First-principles data

LAK on r2SCAN geometries run on In-Ga-Zn oxide (amorphous, 1:3:2 metal atomic ratio), O atom (bonded to 2 Ga and 1 Zn at 1.87 to 2.01 Å), pristine structure from quench run 2 (remark: such values missed their lab check; a learned potential made the glass) finished: NQCC C_Q for ¹⁷O = 5.36 MHz
HSE06 on r2SCAN geometries run on In-Ga-Zn oxide (amorphous, 10:1:1 metal atomic ratio), O atom (bonded to 4 In; 3.74 Å from the defect) at interstitial H (charge -1; as a hydroxyl; nearest metals In at 2.4 Å, In at 2.5 Å, In at 2.5 Å, In at 2.6 Å and In at 3.1 Å) (remark: such values missed their lab check; a learned potential made the glass; it may ionize in a larger cell; metals trap two of the electrons, and in HSE06 such forms are almost never as stable as charge +1; includes a lasting rearrangement of the glass) finished: NQCC C_Q for ¹⁷O = -2.80 MHz